{"compound": "(001)-oriented AgPbCuTe3 surface", "space_group": "P21/m, no. 11", "method": "the study of adsorption in HSE06 (starting from r2SCAN+rVV10's structures)", "remark": "at this coverage", "HSE06 ΔE_ads(H) [eV]": 0.311, "HSE06 adsorption energy of H relative to that of CO [eV]": 0.38}
{"compound": "(001)-oriented YSc2SbTe3 surface", "space_group": "P21/m, no. 11", "method": "DFT (r2SCAN)", "remark": "on (001), O next to Sc and Y, H to Te", "r2SCAN energy of H2O fragments coadsorbed on neighboring sites [eV]": -1.14}
{"compound": "Zn4Te3Se", "space_group": "P-43m, no. 215", "method": "DFT (r2SCAN)", "G [GPa]": 26, "elastic modulus (E) [GPa]": 67}
{"compound": "PbMg7Sc16O32", "space_group": "P-43m, no. 215", "method": "r2SCAN, from the elastic constants", "v_L (polycrystal) [km/s]": 7.98, "S-wave velocity V_S of the polycrystalline aggregate [km/s]": 4.28, "Debye characteristic temperature from elastic data [K]": 616}
{"compound": "CaFeO(AsO4)", "space_group": "P212121, no. 19", "method": "hybrid DFT (HSE06)", "maximum local magnetic moment [μ_B]": 3.86, "saturation magnetic polarisation J_s [T]": 0.00, "energy change from FM to the most stable non-FM ordering [meV per magnetic atom]": -77}
{"compound": "Mg8InAl15Ge8N32", "space_group": "I-4, no. 82", "method": "r2SCANh", "ΔE_f [eV/atom]": -1.11}
{"compound": "monoclinic SrBiO3", "system": "interstitial lithium (Li_{i})", "method": "DFT (r2SCAN)", "relaxation volume Ω_rel of an interstitial lithium atom [Å³]": 11.3, "Δμ_tot of the cell upon incorporation of a single Li atom [μ_B]": 0.00}
{"compound": "La2Zr2N3", "space_group": "C2/m, no. 12", "system": "neutral nitrogen vacancy (V_{N}), N-rich", "method": "DFT (r2SCAN)", "formation energy E_f [eV]": 4.21}
{"compound": "Sc3CuGe3", "space_group": "C2/m, no. 12", "method": "r2SCAN+rVV10", "G [GPa]": 67, "elastic modulus (E) [GPa]": 165}
{"compound": "Hf4BN3", "space_group": "Pm-3m", "system": "dilute Ge solute", "method": "DFT (r2SCAN)", "Ge solution enthalpy [eV]": 2.08, "Ge solution enthalpy at saturation [eV]": 3.61, "Ge-induced volume change per dopant atom [Å³]": 15.9}
{"compound": "Ba7TiTa16O48", "space_group": "P-31m, no. 162", "method": "r2SCANh", "ΔE_f [eV/atom]": -3.22}
{"compound": "Ca2AgO2Cl2", "space_group": "I4/mmm", "method": "r2SCAN+rVV10", "bulk elastic modulus [GPa]": 81}
{"compound": "InO", "space_group": "Pbca", "method": "hybrid DFT (HSE06)", "theoretical band gap with SOC [eV]": 1.68, "energy relative to competing phases [meV/atom]": 72}
{"compound": "(010)-oriented Sc5As4Se surface", "space_group": "Immm, no. 71", "method": "r2SCAN+rVV10", "vacuum work function [eV]": 3.79}
{"compound": "TlAs", "space_group": "P4/nmm", "system": "(110) surface", "method": "r2SCAN+rVV10", "remark": "perhaps lowered by a distortion", "surface energy [J/m²]": 0.33}
{"compound": "lutetium orthoaluminate (LuAlO3)", "space_group": "P63cm, no. 185", "method": "DFT (r2SCAN)", "bulk elastic modulus [GPa]": 192}